Computed values

[MN12-SX] Ga7AlTe2Se6 (space group P3m1): calculated E_g (direct) = 1.665 eV
[GGA-PBEsol] Mn3Cd11 (space group C2/m): average nearest-neighbor distance at the 12-coordinate Cd site = 2.992 Å
[HSE06+D3(BJ)] Zr2NbSnS8 (space group P2/m) (remark: without LO-TO splitting): highest-frequency Γ mode without LO–TO splitting = 376 1/cm
[vdW-DF2] AgBGeS4 (space group I-4): calculated E_g (direct) = 1.557 eV